DFT results

a-In-Zn-O (cation ratio In:Zn = 1:1), In atom (bonded to 6 O; 2.56 Å from the defect) at interstitial H (charge +1; as a hydroxyl; nearest metals In at 2.6 Å, In at 2.6 Å, In at 2.8 Å, Zn at 2.9 Å and Zn at 3.1 Å) | LAK on r2SCAN geometries (remark: such values missed their lab check, which had only other elements; a learned potential made the glass) | quadrupole coupling C_Q of ¹¹⁵In -235 MHz
(0001) face of beta-Si3N4 bearing, per square nanometer, 6.0 F and 6.0 NH, then modified by adsorption of 5.3 HF per square nanometer, removal of one surface atom as NH3(g), 1.50 nm² cell | r2SCAN+rVV10 (remark: not checked against measurements; a rebuilt layer, which a real surface needn't reach; an upper bound) | removal energy (at the easiest site found, with any ligands taken from the surface) 0.74 eV